Relaxed structures from a DFT study of Ga on Al's site near the interface of amorphous Al2O3 on amorphous InGaZn4O7

They can include metastable forms and reference structures, such as a clean host or a free molecule. Learned potentials proposed many of the starting structures, and made any amorphous part.

A periodic cell (Al51Ga12In11O155Zn44, charge +2), relaxed in HSE06:
273
Lattice="11 0 0 0 11 0 0 0 25.5228" pbc="T T T"
Al 3.657 1.412 0.015
Zn 0.364 0.963 0.158
O 5.591 3.908 0.212
O 8.611 7.808 0.176
Zn 3.668 4.345 0.344
Al 10.633 4.329 0.348
Zn 5.101 8.685 0.384
Ga 6.655 0.511 0.51
Zn 2.264 7.149 0.458
O 6.989 9.736 0.568
In 7.618 5.861 0.694
Zn 10.401 8.486 0.78
O 3.211 8.934 0.763
O 3.013 5.709 1.439
O 6.009 7.237 1.413
Zn 8.637 2.207 1.505
O 3.992 1.921 1.683
O 10.425 1.488 1.865
O 0.874 7.583 1.963
O 6.878 1.332 2.139
O 7.859 3.934 2.097
O 10.906 4.419 2.096
In 7.724 8.451 2.122
In 5.817 3.204 2.302
Zn 4.495 6.567 2.419
Zn 1.355 5.685 2.582
O 8.571 6.561 2.563
O 9.694 9.261 2.553
Zn 2.369 8.943 2.659
O 1.705 10.73 2.88
Zn 10.756 10.856 2.868
Ga 3.067 0.982 3.011
Zn 0.346 2.73 3.154
O 4.908 4.883 3.28
Zn 10.47 7.688 3.56
O 3.792 7.955 3.62
O 7.006 9.633 3.631
In 8.967 4.818 3.684
O 2.2 2.451 3.791
O 4.397 0.046 3.855
Zn 6.282 0.691 3.917
O 5.589 2.585 4.378
O 2.039 5.439 4.419
Zn 5.277 8.984 4.458
In 3.491 3.836 4.622
O 10.204 3.275 4.704
Ga 8.537 10.034 4.679
O 10.162 0.043 4.767
Zn 5.747 5.721 4.832
O 0.924 8.363 4.82
O 10.189 6.152 4.874
Zn 2.608 7.306 5.079
O 7.606 5.121 5.317
O 8.996 8.41 5.366
Zn 0.839 10.234 5.444
O 7.619 0.433 5.452
O 6.228 7.414 5.559
In 0.47 4.728 5.706
Zn 4.169 0.442 5.752
Zn 9.406 1.61 5.915
Ga 7.969 6.914 5.929
O 4.662 4.644 6.088
O 2.333 0.174 6.24
In 6.41 3.222 6.247
O 5.076 9.768 6.21
In 10.692 7.776 6.552
O 1.87 3.548 6.686
O 3.197 7.744 6.86
O 5.288 1.478 7.013
Zn 6.548 10.859 7.005
Zn 1.529 1.649 7.093
O 8.16 2.479 7.164
Zn 5.254 8.18 7.286
O 0.562 6.068 7.422
O 0.586 9.438 7.392
Zn 2.686 9.565 7.507
O 10.678 1.457 7.559
O 8.794 7.075 7.631
Zn 4.663 5.135 7.977
O 6.213 4.038 8.244
Zn 2.298 6.762 8.238
Ga 1.975 3.833 8.549
O 5.601 6.764 8.533
O 6.748 9.633 8.473
Zn 4.222 1.177 8.614
Zn 9.712 2.855 8.556
Zn -0.001 10.817 8.641
O 2.546 2.115 8.917
Zn 7.008 2.389 8.854
Zn 7.255 5.598 8.941
O 3.814 10.289 8.919
Zn 10.273 5.693 8.988
O 3.106 5.13 9.129
In 8.338 8.533 9.185
O 8.785 4.488 9.328
O 0.391 3.976 9.435
O 9.495 10.15 9.72
O 2.307 7.781 9.815
O 5.69 1.395 9.943
O 8.582 2.057 10.092
Zn 5.709 10.246 10.132
O 1.164 10.958 10.227
O 10.435 7.137 10.255
O 7.537 7.077 10.406
Zn 5.516 7.285 10.401
In 2.846 9.613 10.707
Ga 8.573 0.393 10.861
In 2.128 1.681 10.992
Ga 8.437 3.68 11.13
Ga 1.078 7.276 11.054
O 4.759 8.845 11.245
O 6.613 3.899 11.341
Zn 3.474 5.098 11.258
Ga 5.405 2.477 11.399
Zn 0.423 4.395 11.407
Zn 10.794 9.989 11.416
O 7.192 10.386 11.389
O 3.703 3.177 11.498
Zn 8.983 6.954 11.741
O 3.471 0.315 11.826
O 9.612 4.938 11.84
O 4.953 6.146 11.944
O 1.709 5.785 12.035
O 1.201 8.816 12.045
O 9.806 0.438 12.198
O 0.736 2.656 12.175
O 9.416 8.65 12.65
Zn 6.471 5.296 12.782
O 8.457 2.634 12.888
Zn 4.748 7.85 12.991
Zn 7.768 9.59 13.048
O 5.631 1.637 13.131
Ga 10.191 1.992 13.154
Al 4.12 0.539 13.422
O 8.005 6.241 13.605
Zn 0.029 8.575 13.699
Zn 9.673 5.291 13.799
O 3.016 7.542 13.872
Al 2.017 6.083 14.026
Ga 7.117 2.42 14.12
Zn 4.317 3.257 14.077
O 6.351 8.326 14.12
Zn 1.58 2.687 14.155
O 2.732 4.441 14.223
O 0.235 6.662 14.236
O 3.199 1.664 14.302
O 6.196 4.07 14.34
O 4.238 9.99 14.335
O 0.203 1.258 14.445
O 10.518 3.728 14.392
O 7.22 10.645 14.62
O 1.244 9.627 14.847
Al 2.865 8.928 14.933
Al 7.586 7.316 14.971
Al 5.798 9.765 15.254
Al 0.377 0.001 15.567
O 7.795 1.895 15.778
O 9.054 7.832 15.841
Al 8.135 0.19 15.989
O 4.367 5.699 15.991
O 1.845 6.026 15.996
O 9.721 10.431 15.977
Al 10.75 3.774 16.107
Al 2.975 4.447 16.127
Al 5.905 4.774 16.057
Al 0.197 6.706 16.058
O 4.594 3.251 16.157
O 1.492 3.274 16.254
O 6.868 6.365 16.251
O 5.327 0.163 16.559
O 10.099 5.422 16.584
O 3.199 8.412 16.576
O 6.376 8.909 16.707
O 7.386 4.152 17
Al 9.74 8.965 16.968
O 0.93 0.532 17.068
Al 4.84 1.787 17.101
O 0.335 8.186 17.071
O 9.85 2.874 17.251
Al 3.51 6.514 17.366
Al 1.619 2.006 17.509
Al 7.96 2.537 17.537
Al 8.521 5.396 17.52
O 7.736 0.03 17.736
Al 6.433 7.475 17.789
Al 1.93 8.65 17.798
O 3.092 4.735 17.912
O 3.288 1.558 17.952
Al 6.083 10.247 17.97
O 6.149 2.341 18.221
O 5.027 6.586 18.4
O 7.777 6.619 18.593
O 2.429 7.205 18.613
O 9.483 9.43 18.671
O 2.216 10.017 18.826
O 1.094 2.955 18.905
O 8.805 1.908 19.11
Al 10.196 3.103 19.089
O 9.171 4.598 19.09
O 5.982 8.831 19.094
Al 8.938 0.141 19.224
Al 3.326 0.324 19.216
O 5.083 0.131 19.305
Al 2.475 4.167 19.415
Al 5.703 3.125 19.711
O 6.436 4.705 20.044
Al 5.226 5.981 20.03
O 1.184 5.29 20.097
Al 8.19 5.642 20.145
Al 10.012 8.513 20.066
O 3.894 3.139 20.177
O 0.736 8.393 20.17
O 10.694 0.235 20.257
Al 2.047 6.982 20.316
Al 1.204 10.123 20.411
O 9.366 6.997 20.491
O 3.605 5.633 20.589
Al 5.032 8.674 20.583
O 7.758 10.821 20.554
O 2.493 0.373 20.777
Al 6.104 0.353 20.806
O 10.573 3.066 20.942
O 3.307 8.337 21.013
O 5.903 2.072 21.13
O 5.813 7.179 21.223
Al 0.557 4.424 21.463
Al 10.719 1.441 21.603
O 9.514 9.209 21.65
O 5.298 10.031 21.659
Al 4.326 2.617 21.874
O 8.269 5.609 22.02
O 1.859 6.629 22.174
Al 8.983 7.343 22.184
Al 8.389 10.514 22.226
O 2.156 3.966 22.268
Al 3.396 5.372 22.344
O 0.995 10.005 22.363
Al 2.384 0.271 22.547
O 9.239 1.149 22.513
O 3.938 1.182 22.822
O 1.08 1.539 22.808
O 4.726 4.107 22.826
Al 2.949 8.079 22.781
O 10.673 4.965 22.902
O 6.853 0.346 23.023
O 7.607 7.988 23.011
Al 5.962 7.233 23.105
O 4.163 6.786 23.226
Al 8.889 4.671 23.338
O 10.361 7.567 23.337
O 7.559 3.404 23.438
Al 10.602 9.369 23.355
Al 5.106 10.577 23.392
Al 0.701 6.462 23.545
O 3.287 9.826 23.478
Al 7.928 1.679 23.577
Ga 1.569 3.062 23.828
O 8.966 9.986 23.902
Al 6.048 4.247 24.034
O 5.728 8.872 24.087
O 6.559 5.905 24.234
O 1.83 7.91 24.256
O 1.776 5.155 24.489
Al 7.711 8.908 24.562
O 3.085 2.892 24.832
Al 2.16 9.658 24.98
O 5.069 0.447 25.078
O 0.194 2.878 25.076
O 9.122 4.83 25.121
O 0.304 9.799 25.089
O 8.041 1.479 25.3
O 0.684 5.713 25.3
O 2.228 0.414 25.366

A periodic cell (Al51Ga12In11O155Zn44, charge +2), relaxed in HSE06:
273
Lattice="11 0 0 0 11 0 0 0 25.5228" pbc="T T T"
Al 3.603 1.417 -0.001
Zn 0.182 0.707 0.154
O 5.63 3.892 0.233
O 8.604 7.846 0.182
Al 10.748 4.68 0.292
Zn 2.169 7.08 0.382
Zn 5.076 8.666 0.385
Zn 3.74 4.258 0.538
Ga 6.562 0.511 0.563
O 6.944 9.74 0.579
In 7.622 5.879 0.697
O 3.184 8.915 0.736
Zn 10.395 8.444 0.816
Zn 8.756 2.275 1.277
O 3.04 5.724 1.43
O 6.019 7.242 1.413
O 3.968 1.945 1.654
O 10.467 1.482 1.902
O 7.931 3.946 2.039
O 10.954 4.515 2.045
O 0.874 7.589 1.972
In 7.722 8.471 2.124
O 6.891 1.337 2.159
In 5.925 3.212 2.327
Zn 4.505 6.583 2.416
Zn 1.411 5.72 2.609
O 8.586 6.582 2.562
Zn 2.382 8.938 2.623
O 9.695 9.283 2.584
O 1.731 10.726 2.875
Zn 10.78 10.876 2.916
Ga 3.072 0.997 3.005
Zn 0.37 2.774 3.089
O 4.944 4.885 3.255
Zn 10.479 7.704 3.58
O 3.807 7.968 3.616
O 7.012 9.634 3.646
In 9.009 4.826 3.653
O 4.414 0.075 3.848
O 2.217 2.478 3.777
Zn 6.309 0.695 3.921
O 5.614 2.6 4.385
O 2.08 5.453 4.432
Zn 5.288 8.99 4.461
In 3.53 3.837 4.61
O 10.245 3.301 4.667
Ga 8.559 10.034 4.678
O 10.186 0.04 4.806
Zn 5.771 5.732 4.817
O 0.943 8.364 4.833
O 10.201 6.161 4.884
Zn 2.634 7.323 5.086
O 7.628 5.116 5.286
O 9.019 8.415 5.378
O 7.638 0.431 5.455
Zn 0.867 10.23 5.463
O 6.259 7.416 5.562
Zn 4.191 0.46 5.743
In 0.496 4.733 5.697
Zn 9.429 1.608 5.913
Ga 8.004 6.902 5.914
O 4.687 4.659 6.077
O 2.36 0.182 6.247
In 6.442 3.237 6.242
O 5.075 9.773 6.211
In 10.715 7.779 6.563
O 1.887 3.551 6.689
O 3.227 7.744 6.867
O 5.313 1.485 7.013
Zn 6.56 10.856 6.999
Zn 1.545 1.655 7.091
O 8.19 2.494 7.154
Zn 5.291 8.179 7.282
O 0.585 6.067 7.424
O 0.621 9.434 7.406
Zn 2.731 9.571 7.502
O 10.698 1.458 7.564
O 8.812 7.063 7.63
Zn 4.677 5.138 7.968
O 6.229 4.04 8.237
Zn 2.317 6.766 8.24
Ga 1.986 3.836 8.548
O 5.616 6.761 8.535
O 6.756 9.619 8.46
Zn 4.237 1.187 8.609
Zn 9.729 2.857 8.555
Zn 0.017 10.816 8.639
Zn 7.022 2.389 8.844
O 2.562 2.12 8.924
Zn 7.268 5.6 8.937
O 3.837 10.297 8.93
Zn 10.283 5.694 8.979
O 3.124 5.128 9.129
In 8.35 8.527 9.179
O 8.795 4.487 9.329
O 0.403 3.977 9.435
O 9.505 10.148 9.711
O 2.324 7.775 9.823
O 5.705 1.397 9.939
O 8.591 2.054 10.085
Zn 5.711 10.241 10.119
O 1.174 10.957 10.23
O 10.445 7.135 10.251
O 7.546 7.078 10.405
Zn 5.525 7.285 10.4
In 2.854 9.612 10.708
Ga 8.578 0.389 10.851
In 2.138 1.681 10.993
Ga 8.443 3.678 11.123
Ga 1.086 7.273 11.052
Zn 3.482 5.098 11.247
O 4.766 8.843 11.248
O 6.62 3.898 11.337
Ga 5.415 2.474 11.395
Zn 0.428 4.392 11.405
Zn 10.8 9.989 11.412
O 7.197 10.378 11.375
O 3.714 3.177 11.515
Zn 8.992 6.95 11.736
O 3.477 0.314 11.827
O 9.618 4.935 11.839
O 4.957 6.143 11.94
O 1.714 5.781 12.034
O 1.203 8.813 12.045
O 9.806 0.433 12.193
O 0.741 2.652 12.175
O 9.416 8.645 12.65
Zn 6.475 5.293 12.776
O 8.458 2.63 12.881
Zn 4.747 7.843 12.987
Zn 7.766 9.584 13.038
O 5.635 1.631 13.128
Ga 10.192 1.987 13.148
Al 4.125 0.533 13.423
O 8.005 6.233 13.604
Zn 0.029 8.568 13.694
Zn 9.671 5.281 13.796
O 3.015 7.533 13.87
Al 2.015 6.075 14.02
Ga 7.117 2.419 14.112
Zn 4.311 3.257 14.054
O 6.348 8.316 14.121
Zn 1.581 2.676 14.154
O 2.726 4.434 14.222
O 0.234 6.653 14.232
O 3.203 1.657 14.305
O 6.192 4.066 14.335
O 4.237 9.981 14.335
O 0.203 1.248 14.438
O 10.511 3.716 14.39
O 7.217 10.636 14.613
O 1.244 9.616 14.849
Al 2.865 8.918 14.931
Al 7.585 7.306 14.968
Al 5.798 9.755 15.252
Al 0.374 10.991 15.56
O 7.792 1.89 15.768
O 9.054 7.819 15.836
Al 8.134 0.186 15.976
O 4.364 5.694 15.99
O 1.841 6.018 15.997
O 9.717 10.421 15.968
O 4.585 3.246 16.146
Al 10.74 3.765 16.103
Al 2.973 4.438 16.12
Al 5.899 4.765 16.051
Al 0.19 6.694 16.053
O 1.484 3.268 16.25
O 6.87 6.356 16.253
O 5.318 0.154 16.555
O 10.089 5.412 16.581
O 3.197 8.396 16.575
O 6.38 8.906 16.707
O 7.377 4.142 16.998
Al 9.736 8.956 16.959
O 0.921 0.524 17.062
Al 4.828 1.779 17.086
O 0.329 8.173 17.067
O 9.841 2.864 17.249
Al 3.502 6.506 17.361
Al 1.608 1.998 17.501
Al 7.951 2.526 17.531
Al 8.503 5.398 17.511
O 7.732 0.036 17.724
Al 6.42 7.472 17.789
Al 1.923 8.632 17.791
O 3.279 1.556 17.948
O 3.089 4.724 17.909
Al 6.079 10.246 17.969
O 6.132 2.337 18.209
O 5.015 6.58 18.399
O 7.764 6.619 18.596
O 2.419 7.191 18.616
O 9.473 9.419 18.66
O 2.205 10.003 18.811
O 1.081 2.95 18.895
O 8.794 1.906 19.113
Al 10.183 3.106 19.083
O 9.158 4.599 19.085
O 5.959 8.826 19.09
Al 8.927 0.134 19.21
Al 3.321 0.307 19.198
O 5.076 0.13 19.299
Al 2.45 4.152 19.398
Al 5.683 3.131 19.688
O 6.416 4.705 20.036
Al 5.215 5.987 20.033
O 1.19 5.281 20.107
Al 8.176 5.64 20.143
Al 10 8.504 20.057
O 10.687 0.234 20.225
O 3.869 3.152 20.192
O 0.726 8.383 20.174
Al 2.047 6.974 20.324
Al 1.188 10.118 20.393
O 9.362 6.987 20.492
O 7.728 10.795 20.518
O 3.598 5.646 20.608
Al 5.013 8.678 20.58
O 2.493 0.35 20.759
Al 6.094 0.353 20.811
O 10.578 3.081 20.938
O 3.287 8.329 21.012
O 5.9 2.079 21.107
O 5.793 7.188 21.231
Al 0.527 4.459 21.48
Al 10.678 1.442 21.566
O 9.487 9.215 21.629
O 5.256 10.041 21.652
Al 4.361 2.627 21.867
O 8.212 5.629 22.016
O 1.847 6.613 22.215
Al 8.945 7.354 22.173
Al 8.353 10.511 22.197
O 9.186 1.139 22.429
O 2.101 4.065 22.385
Al 3.407 5.387 22.358
O 0.97 10.013 22.352
Al 2.381 0.247 22.521
O 1.063 1.517 22.747
O 3.871 1.25 22.833
O 4.725 4.112 22.831
Al 2.937 8.092 22.778
O 10.62 5.034 22.861
O 6.819 0.359 22.975
O 7.585 8.018 23.014
Al 5.952 7.241 23.114
O 4.146 6.795 23.249
Al 8.869 4.699 23.336
O 10.301 7.609 23.336
Al 10.572 9.388 23.339
O 7.561 3.422 23.449
Al 5.104 10.561 23.4
Al 0.629 6.519 23.545
O 3.293 9.852 23.451
Al 7.937 1.684 23.564
Ga 1.671 2.913 23.745
O 8.945 10.024 23.888
Al 6.047 4.25 24.051
O 5.708 8.879 24.088
O 6.542 5.914 24.242
O 1.809 7.997 24.201
Al 7.699 8.94 24.57
O 10.217 2.241 24.876
O 3.065 2.964 24.877
O 0.32 3.165 25.024
Al 2.155 9.664 24.96
O 5.005 0.433 25.074
O 9.163 4.958 25.096
O 0.904 5.747 25.099
O 0.271 9.766 25.107
O 2.155 0.447 25.289
O 7.879 1.45 25.275

A periodic cell (Al51Ga12In11O155Zn44), relaxed in HSE06:
273
Lattice="11 0 0 0 11 0 0 0 25.5228" pbc="T T T"
Zn 3.599 4.43 0.044
Al 3.627 1.334 0.067
Zn 0.533 1.294 0.225
O 5.551 3.931 0.177
O 8.562 7.762 0.163
Al 10.67 4.591 0.339
Zn 2.247 6.972 0.343
Zn 10.519 7.91 0.412
Zn 5.089 8.638 0.358
Ga 6.652 0.499 0.495
O 7.012 9.732 0.564
In 7.554 5.824 0.661
O 3.201 8.842 0.765
Zn 8.625 2.284 1.424
O 2.999 5.631 1.432
O 6.006 7.208 1.411
O 3.987 1.84 1.719
O 10.428 1.54 1.86
O 6.877 1.356 2.103
O 7.782 3.969 2.067
O 10.865 4.486 2.121
O 0.86 7.609 2.086
In 7.749 8.454 2.103
In 5.732 3.195 2.27
Zn 4.466 6.533 2.385
O 8.639 6.582 2.544
Zn 1.361 5.712 2.566
Zn 2.363 8.902 2.607
Zn 10.735 10.888 2.838
O 9.534 9.359 2.955
O 1.69 10.684 3.038
Ga 3.061 0.956 3.069
Zn 0.338 2.799 3.159
O 4.879 4.878 3.306
Zn 10.492 7.699 3.539
In 8.941 4.826 3.636
O 3.792 7.92 3.623
O 6.954 9.574 3.633
O 2.184 2.453 3.797
O 4.411 0.01 3.86
Zn 6.314 0.641 3.853
O 5.553 2.542 4.366
O 1.96 5.465 4.441
Zn 5.279 8.953 4.444
In 3.443 3.866 4.63
Ga 8.632 9.998 4.596
O 10.213 3.398 4.691
O 10.271 0.146 4.809
Zn 5.758 5.718 4.837
O 0.918 8.371 4.867
O 9.962 6.303 5.018
Zn 2.607 7.316 5.079
O 7.582 5.017 5.284
Zn 0.991 10.306 5.278
O 7.667 0.414 5.359
O 6.344 7.367 5.566
Zn 4.269 0.483 5.738
In 0.39 4.833 5.735
O 8.919 8.619 5.781
Zn 9.418 1.538 5.943
Ga 8.118 6.857 5.909
O 4.641 4.64 6.086
O 2.418 0.237 6.217
In 6.451 3.222 6.185
O 5.079 9.741 6.212
In 10.734 7.926 6.598
O 1.807 3.594 6.682
O 3.244 7.729 6.851
Zn 6.631 10.801 6.918
O 5.381 1.46 7.035
Zn 1.522 1.673 7.041
O 8.19 2.457 7.147
Zn 5.33 8.127 7.235
O 0.56 6.16 7.423
O 0.736 9.489 7.449
Zn 2.79 9.592 7.449
O 10.705 1.476 7.605
O 8.738 6.907 7.73
Zn 4.685 5.117 7.974
O 6.256 4.045 8.192
Zn 2.328 6.789 8.24
Ga 1.971 3.843 8.536
O 5.602 6.756 8.544
O 6.769 9.645 8.455
Zn 4.238 1.19 8.588
Zn 9.703 2.862 8.554
Zn 0.045 10.832 8.648
Zn 6.993 2.368 8.805
Zn 7.31 5.629 8.841
O 2.561 2.129 8.905
O 3.84 10.307 8.933
Zn 10.249 5.723 8.965
O 3.119 5.128 9.122
In 8.333 8.514 9.141
O 0.398 4.018 9.431
O 8.79 4.47 9.35
O 9.511 10.126 9.698
O 5.687 1.408 9.941
O 2.35 7.751 9.854
O 8.561 2.045 10.081
Zn 5.705 10.243 10.096
O 10.455 7.129 10.276
O 1.176 10.966 10.256
O 7.543 7.095 10.418
Zn 5.534 7.28 10.405
In 2.852 9.616 10.697
Ga 8.57 0.373 10.823
In 2.145 1.692 10.985
Ga 8.425 3.68 11.114
Ga 1.094 7.267 11.071
Zn 3.475 5.105 11.239
O 4.764 8.845 11.245
Ga 5.406 2.473 11.402
O 6.608 3.893 11.365
Zn 0.408 4.404 11.396
Zn 10.788 9.973 11.403
O 7.182 10.388 11.372
O 3.705 3.182 11.504
Zn 8.986 6.96 11.736
O 3.478 0.317 11.828
O 9.599 4.935 11.851
O 4.948 6.145 11.951
O 1.203 8.816 12.049
O 1.712 5.774 12.054
O 9.796 0.43 12.17
O 0.731 2.659 12.16
O 9.412 8.656 12.656
Zn 6.471 5.3 12.785
O 8.463 2.637 12.895
Zn 4.735 7.854 12.984
Zn 7.753 9.589 13.031
O 5.628 1.634 13.14
Ga 10.191 1.976 13.126
Al 4.114 0.539 13.426
O 7.999 6.242 13.617
Zn 0.028 8.587 13.7
Zn 9.666 5.288 13.803
O 3.011 7.54 13.886
Al 2.012 6.077 14.037
Ga 7.117 2.422 14.119
Zn 4.31 3.257 14.088
O 6.344 8.335 14.106
Zn 1.565 2.698 14.155
O 2.73 4.436 14.235
O 0.228 6.676 14.236
O 3.185 1.667 14.293
O 6.186 4.068 14.344
O 4.229 9.992 14.345
O 0.193 1.253 14.428
O 10.544 3.743 14.399
O 7.216 10.646 14.614
O 1.244 9.638 14.85
Al 7.566 7.32 14.976
Al 2.859 8.926 14.951
Al 5.794 9.769 15.255
Al 0.37 0.01 15.568
O 7.8 1.893 15.772
O 9.035 7.832 15.845
Al 8.128 0.186 15.987
O 4.344 5.691 16.011
O 1.824 6.011 15.991
O 9.716 10.427 15.965
Al 10.764 3.785 16.115
Al 5.894 4.779 16.06
Al 0.192 6.713 16.058
O 4.592 3.248 16.166
Al 2.962 4.441 16.15
O 6.808 6.379 16.23
O 1.495 3.265 16.265
O 5.331 0.168 16.558
O 10.103 5.428 16.59
O 3.181 8.411 16.592
O 6.364 8.905 16.7
O 7.395 4.163 16.979
Al 9.729 8.966 16.967
O 0.902 0.556 17.069
Al 4.843 1.787 17.116
O 0.328 8.191 17.066
O 9.847 2.89 17.248
Al 3.508 6.493 17.404
Al 1.619 2.011 17.537
Al 7.964 2.544 17.525
Al 8.546 5.373 17.541
O 7.735 0.015 17.729
Al 6.416 7.461 17.791
Al 1.918 8.646 17.829
O 3.286 1.538 17.942
O 3.065 4.731 17.934
Al 6.081 10.247 17.975
O 6.171 2.343 18.208
O 5.021 6.562 18.431
O 7.778 6.605 18.564
O 2.42 7.194 18.622
O 9.476 9.433 18.665
O 2.216 10.034 18.824
O 1.091 2.95 18.929
O 8.794 1.901 19.087
Al 10.195 3.085 19.099
O 9.163 4.583 19.097
O 5.977 8.824 19.073
Al 8.936 0.14 19.233
Al 3.329 0.333 19.236
O 5.089 0.135 19.318
Al 2.506 4.194 19.491
Al 5.74 3.107 19.718
O 3.948 3.121 20.101
O 6.449 4.701 20.053
O 1.13 5.305 20.065
Al 8.176 5.636 20.148
Al 5.189 5.941 20.073
O 0.726 8.408 20.121
Al 10.002 8.511 20.058
O 10.676 0.246 20.256
Al 2.023 6.963 20.327
Al 1.187 10.135 20.411
O 9.327 7.006 20.463
O 3.569 5.592 20.634
Al 5.039 8.651 20.564
O 7.753 10.808 20.553
O 2.456 0.408 20.773
Al 6.103 0.349 20.852
O 10.527 3.04 20.94
O 3.309 8.346 20.965
O 5.903 2.072 21.141
O 5.855 7.166 21.18
Al 0.561 4.377 21.42
Al 10.727 1.43 21.64
O 9.527 9.196 21.64
O 5.295 9.995 21.655
Al 4.26 2.64 21.839
O 2.193 3.782 22.002
O 8.364 5.56 22.018
O 1.829 6.652 22.13
Al 9.026 7.305 22.185
Al 8.404 10.489 22.223
O 0.981 10.022 22.338
O 9.226 1.134 22.508
Al 3.289 5.354 22.5
Al 2.36 0.297 22.556
Al 2.965 8.084 22.733
O 3.946 1.164 22.768
O 4.711 4.086 22.819
O 1.05 1.552 22.893
O 6.837 0.329 22.991
O 10.774 4.838 22.954
O 7.632 7.953 22.994
O 4.211 6.851 23.145
Al 5.975 7.233 23.07
Al 8.946 4.603 23.34
O 10.431 7.498 23.272
O 7.556 3.388 23.398
Al 10.624 9.31 23.355
Al 5.074 10.572 23.382
Al 7.901 1.666 23.543
O 3.267 9.854 23.483
Al 0.819 6.365 23.646
Ga 1.633 3.234 23.772
O 8.971 9.952 23.884
Al 6.046 4.231 23.995
O 2.311 5.138 24.088
O 5.76 8.877 24.082
O 6.536 5.894 24.194
O 1.931 7.882 24.209
Al 7.706 8.895 24.545
O 3.056 2.756 24.834
Al 2.121 9.577 24.996
O 5.052 0.413 25.079
O 0.326 3.124 25.133
O 9.065 4.764 25.119
O 0.299 9.554 25.07
O 8.019 1.479 25.266
O 0.348 6.147 25.414
O 2.176 0.324 25.503
